Simulation summary

AlAs3GaIn3N2 (No. 8), (010) surface plane, 5.8 Å film / HSE03 / CBM depth below vacuum 4.25 eV
AlInN4ScY (No. 8), (010) surface plane, 3.5 Å film / PBE / CBM depth below vacuum 2.51 eV
AlAsInSb (No. 156), (11-20) surface plane, 6.5 Å film / PBEsol / CBM depth below vacuum 4.43 eV
MgTa2O6 (P42/mnm), (100) surface, 7.1 Å film / LDA / CBM depth below vacuum 5.17 eV
Mo2SeS2Te, sheet / PBE (remark: doubtful) / CBM depth below vacuum 3.77 eV
Al2AsP (No. 160), (11-20) surface plane, 13.8 Å film / revTPSS / CBM depth below vacuum 4.65 eV
MoSeTe (P63mc), sheet, 2 layers / rev-vdW-DF2 (remark: doubtful) / CBM depth below vacuum 4.96 eV
wurtzite InSb (P63mc), (10-10) surface, 16.2 Å film / PBE / CBM depth below vacuum 4.22 eV [lab value: InSb (cubic, F-43m): electron affinity = 4.59 eV]
Al2GaP3 (No. 44), (010) surface plane, 11.6 Å film / PW91 / CBM depth below vacuum 4.30 eV
lithium gallium disulfide (No. 33), (010) surface plane, 3.9 Å film / LDA / CBM depth below vacuum 3.74 eV
Mo2SSe3 (No. 12), free-standing 2D crystal, 1 layer / PBE+D3(BJ) (remark: doubtful) / CBM depth below vacuum 4.03 eV
As2Ga3InP2 (No. 8), (010) surface plane, 8.0 Å film / revPBE+D3(BJ) / CBM depth below vacuum 3.77 eV